DFT results

Compound	Space group	Case	Theory	Remark	Result
In-Ga-Zn oxide (amorphous, 2:2:1 metal atomic ratio)	-	O atom (neighbours Ga at 1.85 Å (which has 4 O), Ga at 1.96 Å (5 O), In at 2.09 Å (6 O)), defect-free, quenched sample 6, 1 eV broadening, energy scale calibrated to ZnO's measured peak	r2SCAN with half a core hole	such values missed their lab check; a learned potential made the glass	E<sub>onset</sub> (O K-edge, σ = 0.25 Mb) 532.43 eV; E<sub>centroid</sub> (O K-edge XAS, 528–548 eV) 539.16 eV; energy of the 1st of 4 peaks in the oxygen K-edge X-ray absorption spectrum 534.5 eV; energy of the 2nd of 4 peaks in the O K-edge XANES 538.4 eV; photon energy at the 3rd of 4 O K-edge absorption maxima 540.9 eV; E<sub>peak</sub> (O K-edge XAS, peak 4 of 4) 544.1 eV
wurtzite AlN	P6<sub>3</sub>mc, #186	Fe<sub>Al</sub>, net spin 5 μB at charge 0 and 4 μB at charge -1	DD-r2SCAN	such values missed their lab check	emission linewidth at 0 K for electron capture by the 0 charge state 0.60 eV; emission linewidth at 0 K for hole capture by the -1 charge state 0.60 eV
ordered Hf<sub>0.5</sub>Zr<sub>0.5</sub>O<sub>2</sub>	Pc, #7	H<sub>i</sub>-F<sub>O</sub>, on the O site with 1 Hf + 2 Zr neighbours at a mean 2.11 Å, net spin 0 μB at charge 0 and 1 μB at charge -1	HISS	one charge is never the lowest (negative U)	mass-weighted lattice relaxation ΔQ between the 0 and -1 charge states 2.88 amu^½ Å; maximum ionic displacement between the 0 and -1 charge states 0.25 Å
Si	Fd-3m, #227	Co_i at the undissociated 60° dislocation core, Burgers vector 1/2⟨110⟩, line along ⟨110⟩, glide plane (111), core structure: glide set, with a 5/7 ring and its core atoms paired along the line, one defect per 15.4 Å of line	r²SCAN	not checked against measurements	(+1/0) transition level above the bulk valence band maximum for the defect in bulk material 0.55 eV
CuAu-ordered Ga<sub>0.5</sub>Al<sub>0.5</sub>As	P-4m2, #115	Ni<sub>i</sub>, an ordered alloy, in the growth that favours it most, with chemical potentials relative to the elements of -0.35 eV for Ni	r2SCAN with HSE06 band edges	a lower state may be missing; not checked against measurements	defect formation energy at the valence band maximum (q = +2) 1.61 eV; defect formation energy at the valence band maximum (q = +1) 1.37 eV; defect formation energy at the valence band maximum (q = 0) 1.81 eV; defect formation energy at the valence band maximum (q = -1) 4.11 eV; defect formation energy at the valence band maximum (q = -2) 5.96 eV; defect formation energy at mid-gap 1.81 eV
β-Si3N4(0001) with 6.0 NH2 and 6.0 NH per nm²	-	etch step (*N)2(*NH)Si(NH2) + HF(g) + H2O(g) → (*N)(*NH)SiF(NH2) + *NH + H2O(g) (HF breaking the Si-N back bond (to *N), with H2O as the proton's relay), 1.50 nm² cell	RPBE//r2SCAN+rVV10	not checked against measurements	combined adsorption energy of the two reactant molecules before reaction (negative = exothermic) -0.67 eV; energy of reaction between the separated reactants and the separated products 1.39 eV; lowest reaction energy found among the sites, separated reactants to separated products 0.04 eV; E(adsorbed products) − E(separated reactants) 1.16 eV
WSi<sub>2</sub>	I4/mmm, #139	Rh<sub>W</sub>, rich limits set by the pure elements or spontaneous vacancies, ignoring other compounds	RPBE on r2SCAN geometries	not checked against measurements; may not be converged with the cell's size	Rh impurity formation energy in the W-rich limit, referenced to bulk Rh 0.75 eV; Rh impurity formation energy in the Si-rich limit, referenced to bulk Rh -0.16 eV
C on Si's site with added H near the interface of SiO2 on Si0.75Ge0.25(001) strained to Si	-	3.5 Å into the Si0.75Ge0.25 from interface 1	HSE	one site in one model; this method missed its lab check	A<sub>iso</sub>(73Ge) of the atom with the highest spin population, q = 0 -94.7 MHz
α-Ga2O3	R-3c	Gd on Ga's site	HSE	this charge state isn't settled	d<sub>min</sub>(Gd–O), q = +2 2.09 Å; Δr(Gd) from the lattice site, q = +2 0.56 Å
a free-standing (001) film of 6 cation layers cut from antipolar orthorhombic (Pbca) Hf0.5Zr0.5O2	-	indexed on a 10.0 × 5.2 × 5.1 Å cell, Hf and Zr in alternate planes, bare, doped with 2 Gd for Hf and 1 O vacancy per 53 Å² cell, dopants in the outermost cation layer	one-shot HSE06 on r2SCAN+rVV10 orbitals and geometries	not checked against measurements; includes a lasting rearrangement of the host; the k-mesh can miss a band edge; 4f levels left out	ionization energy of the surface near the dopants 7.55 eV; IE (face away from the dopants) 7.72 eV; E<sub>vac</sub> − E<sub>CBM</sub> at the surface near the dopants 2.54 eV; electron affinity χ on the far side of the film 2.71 eV; calculated band-gap energy (counting any surface states) 5.0 eV
Ru(0001), with a full layer of H in fcc hollows	-	N atom (in C12H33HfN4, which has no bond to the surface; bonded to H, 2 C and Hf) of reacted Hf(NEtMe)4 (turned into C12H33HfN4 (with H from the slab, with no bond to the surface)), coverage 0.63 per nm²	r2SCAN ΔSCF on r2SCAN+rVV10 geometries	not checked against measurements; other products may be lower; the hole is probably overscreened in this small cell	core-level N 1s binding-energy shift (relative to N bonded to 2 C and Hf in gaseous Hf(NEtMe)4, after adding the adsorbate-free surface's work function) 2.78 eV; final-state (screening) part of the N 1s shift (relative to N bonded to 2 C and Hf in gaseous Hf(NEtMe)4, after adding the adsorbate-free surface's work function) -1.23 eV
HfO<sub>2</sub> (polar orthorhombic, No. 29) doped with Mg and Ta on 6.25% and 12.5% of the cation sites respectively	-	stress-free, one quasi-random Hf26Ta4Mg2O64 cell, lowest unconstrained path found for polarization reversal in 32 formula units	GGA-PBEsol	not checked against measurements; the saddle is unconfirmed	barrier height for polarization switching 53.6 meV per formula unit
wurtzite BeO	P6<sub>3</sub>mc, #186	Li<sub>Be</sub>, net spin 2 μB at charge +1 and 1 μB at charge 0	r²SCAN	one charge would lose its carrier to a band; depends on the cell's size; from an extrapolated curve; such values missed their lab check	Franck–Condon shift d<sub>FC</sub> in charge state +1, from the geometry of charge state 0 0.40 eV; Huang-Rhys parameter for charge state +1, from the relaxed geometry of charge state 0 3.4
diffusion of the interstitial O along the coincidence interface of NiAl(110) with O-terminated α-quartz SiO2(0001)	-	matched at 15:8 surface cells, rotated by 30°, SiO2 strained by 2.9% and 0.8%	GGA-PBEsol	the same calculation in r2SCAN missed its lab check; an idealized interface; some host atoms leave their sites in the lowest form	migration barrier along [001] 1.87 eV; migration barrier along [1-10] 1.87 eV; migration barrier along the easiest direction, referenced to bulk 1.71 eV; migration barrier in the easiest direction minus the bulk's, plus the segregation energy -1.23 eV
breakdown of RhCl(PF₃)₂* into RhCl(PF₃)* and PF₃* on an Rh(211) surface carrying a preadsorbed Si layer of 4.5 atoms per nm²	-	surface cell area 1.78 nm²	RPBE//rev-vdW-DF2	a bond is so stretched that an adsorbate may be little more than its pieces; it may split as it lands; no saddle, as the path falls straight to the products; further bonds break past the saddle	E<sub>max</sub>(proposed path) − E(adsorbed reactant) 0.25 eV
corundum (Al<sub>2</sub>O<sub>3</sub>)	-	Zr<sub>Al</sub>, net spin 1 μB at charge 0 and 2 μB at charge -1	HISS	such barriers missed their lab check, and real ones can be far lower	classical electron trapping barrier from configuration-coordinate potential energy curves, defect charge 0 before capture 0.01 eV; Marcus-theory energy barrier to electron capture, initial charge 0 0.01 eV